* scandium trialuminide (space group Pm-3m), randomly located scandium vacancy defects (V_Sc), Sc-site fraction 48%, overall site fraction 12.0/100: DFT-PBEsol density of states at the Fermi level 0.39 states/(eV atom)
* amorphous InGaZnO4, Ga atom (with a share of the trapped electrons; neighbours O at 1.88, 1.89 and 1.90 Å; nearest metal Ga at 2.60 Å; 1.56 Å from the defect) at an O vacancy (charge 0; the missing O was bonded to 2 Ga and 1 Zn; nearest metals Ga at 1.6 Å, Ga at 1.6 Å, Zn at 2.0 Å, Zn at 3.8 Å and In at 3.8 Å): r2SCAN ΔSCF (remark: not checked against measurements; a learned potential made the glass) core-level Ga 2p binding-energy shift (relative to its element's mean in the defect-free film) 0.09 eV
* organosilicate glass (SiCOH) with CH2 as a quarter of its bridges (modelled as Si32C16O48H32), one N2 molecule, at one cell's bottleneck, in a ring of 8 Si, 2 C and 6 O atoms, centred 1.65 Å from the nearest atom of the undisturbed glass, closest contact N to H 2.45 Å: PBE0-D3(BJ) on r2SCAN+rVV10 geometries (remark: not checked against measurements; the glass is a bond-switching model) barrier to permeation (highest point of the easiest path through the glass, relative to the free gas) 0.57 eV, barrier to diffusion (highest point of the easiest path through the glass, relative to the lowest site) 0.85 eV
* *CH3CNC → *CH2CNC + *H over Ru(0001): RPBE//rev-vdW-DF2 (remark: not checked against measurements) reaction energy (each species adsorbed separately) -0.10 eV
* gaseous CHF2CH2, name: 2,2-difluoroethyl radical: ωB97X-D3(BJ) C-C distance 1.478 Å, shortest C-H bond length 1.081 Å, longest C-H bond length 1.094 Å, shortest C-F bond length 1.366 Å, longest C-F bond length 1.379 Å
* rhombohedral lanthanum aluminate, Va_La defect, minimum-energy configuration at every charge state: HSEsol (remark: rough, as the host's stress is far from linear; the supercell may bias an open shell's anisotropy; not checked against measurements) slope of the formation energy with tensile biaxial strain in the (001) plane (charge -1, Fermi level at the valence band top) 19 meV/%, slope of the formation energy with tensile strain under uniaxial stress along [100] (charge -1, Fermi level at the valence band top, minimum over orientations) -25 meV/%, slope of the formation energy with tensile strain under uniaxial stress along [100] (charge -1, Fermi level at the valence band top, maximum over orientations) 59 meV/%
* an isolated pair of neutral Li and O atoms, lowest electronic state found, relative to the separate atoms: scalar-relativistic MP2 (remark: not checked against measurements) interaction energy (0.05 Å apart) 5099.1 eV, interaction energy (0.07 Å apart) 3284.3 eV, interaction energy (0.1 Å apart) 1996.5 eV, interaction energy (0.125 Å apart) 1427.7 eV, interaction energy (0.15 Å apart) 1063.1 eV, interaction energy (0.2 Å apart) 631.5 eV
* SrCu2Sb2 (space group P4/nmm), r2SCAN structure: r2SCAN + SOC product ρλ of resistivity and mean free path (constant mean free path, along a) 14.9 ×10⁻¹⁶ Ω m², product ρλ of resistivity and mean free path (constant mean free path, along c) 67.0 ×10⁻¹⁶ Ω m², product ρλ of resistivity and mean free path (constant mean free path, from the conductivity's mean over directions) 20.2 ×10⁻¹⁶ Ω m²
* gallium–mercury neutral-atom pair in isolation, lowest state found, V(r)/(Z_1Z_2e²/4πε_0r): scalar-relativistic r2SCAN (remark: not checked against measurements) screening function (1.4 Å apart) 0.00134, screening function (1.5 Å apart) 0.000921, screening function (1.6 Å apart) 0.000627, screening function (1.8 Å apart) 0.000278, screening function (2 Å apart) 0.000107, screening function (2.2 Å apart) 2.52e-05
* HfO2:(Sc,Nb) in the polar Pca2₁ phase, on 12.5% and 12.5% of cation sites respectively, zero stress, one Hf24Sc4Nb4O64 SQS supercell, coherent switching, oxygen moving across the cation planes, Pbcm pathway: DFT (r2SCAN) (remark: the same calculation in r2SCAN+rVV10 missed its lab check; real films switch at far lower fields) intrinsic coercive field from the path's steepest slope (forward) 18.3 MV/cm, intrinsic coercive field from the path's steepest slope (backward) 17.6 MV/cm
* silicon, Rh_Si defect: r2SCAN with HSE06 band edges highest stable charge 1 e
* B in place of Al paired with O in place of N at the 180° domain wall on (10-10) in wurtzite AlN, the zigzag inversion boundary IDB*, charge +1, defect at (0.333, 0.667, 0) and (0.333, 0.667, -0.5) of the non-polar parent's cell, one defect per 93 Å² of wall, wall moving held flat: LDA on r2SCAN+rVV10 geometries (remark: not checked against measurements; uncorrected for its images' field, which can attract the wall) barrier for the wall to step through the defect (easier direction) 2.074 eV, barrier for the wall to step through the defect (harder direction) 2.173 eV, highest overall climb for the wall to pass the defect (easier direction) 2.976 eV, highest overall climb for the wall to pass the defect (harder direction) 3.391 eV